First-principles data

Task: estimate the r2SCAN meta-GGA result for N on O's site next to Y on Hf's site in HfZrO4 [Pc] (polar orthorhombic phase, Hf and Zr in alternate (001) planes, charge +2, on the O site with 2 Zr at 2.04 to 2.16 Å and 1 Hf at 2.13 Å) (remark: such values missed their lab check).
Answer: initial-state O 1s BE shift vs. pristine bulk (one atom at 2.3 Å from the defect center, lower-valued of 2 distinct environments there) 0.42 eV, initial-state ΔEB(O 1s) w.r.t. perfect crystal (one atom at r = 2.3 Å from defect center, higher-valued of 2 site types at this r) 2.70 eV, ΔEB(O 1s) w.r.t. perfect bulk (initial-state approx., 1 atom, 2.5 Å from defect center) 0.07 eV, ΔEB(O 1s) w.r.t. perfect bulk (initial-state approx., 1 atom, 2.6 Å from defect center) 0.58 eV, ΔEB(O 1s) w.r.t. perfect bulk (initial-state approx., 1 atom, 2.7 Å from defect center) 0.03 eV and ΔEB(O 1s) w.r.t. perfect bulk (initial-state approx., 1 atom, 2.8 Å from defect center) 2.62 eV